Simulation summary

Ir(cyclo[CCHCHCHCH]) adsorbed on Al/Ir-terminated IrAl(110) precovered with 4.9 AlCl per nm², 1.02 nm² cell by rev-vdW-DF2 (remark: the layer rearranges into a higher form than its reference, and a lower one may exist; an adsorbed state may be short-lived) => net QTAIM charge on the adsorbate -1.88 e, ΔΦ_ads -0.61 eV, top harmonic vibrational frequency of the adsorbed species 3233 cm-1
aqueous conversion of [WF2(OH)2(H2O)2] (distorted octahedral, triplet) to [WOF2(H2O)3] (octahedral, singlet), balanced by liquid water by PBE0-D3(BJ)/SMD//B3LYP-D4 with no outer waters (remark: not checked against measurements) => standard ΔG at 25 °C 63.1 kJ mol⁻¹
polar Pca2_1 HfO2(001) slab between the Ti faces of two TiN(111) electrodes shorted together, 8 cation planes thick, rock-salt TiN strained to fit the film, abrupt single-domain model, polarization counted from cubic fluorite, with 1/2 O removed and 1/2 N added for each outermost cation at its top interface by r²SCAN+rVV10 (remark: not checked against measurements; a band edge is near the Fermi level in r2SCAN+rVV10, so carriers may spill into the film; electrons in the film probably pin an interface's barrier) => difference in electron barrier height averaged over both contacts (upward minus downward polarisation) -0.76 eV
diffusion of subsurface F toward the Si-terminated IrSi(011) surface, axes b < a < c, 1.3 F atoms/nm², from its most stable site 2.15 to 4.3 Å deep to that up to 2.15 Å deep by r²SCAN+rVV10 on rescaled rev-vdW-DF2 geometries (remark: not checked against measurements; a whole plane shifted sideways, so it may depend on the slab's size) => Ea (overall, without ZPE) 0.48 eV